| Crystal | Space group | Method | Result |
|---|---|---|---|
| Sn2Y6SbSe3 | C2/m | r²SCAN+rVV10 | electronic DOS at the Fermi energy 0.21 per eV per atom |
| AgSF | P-1 | r2SCAN | elastic stiffness C11 101 GPa; elastic stiffness C12 62.5 GPa; elastic stiffness C13 57.2 GPa; elastic stiffness C22 52.8 GPa; elastic stiffness C23 53.9 GPa; elastic stiffness C33 84.3 GPa |
| MnZn4Se4S | Imm2 | r2SCAN | energy separation to the next valence band of the same spin 0.01 eV |
| C12H11IN2O | P-1 | r²SCAN+rVV10 shifted to the HSE06 gap | refractive index n (λ → ∞) 1.82; ε∞ 3.32; index of refraction at 589 nm 1.87; birefringence in the long-wavelength limit 0.264; Δn(589 nm) 0.298; Abbe's number 21 |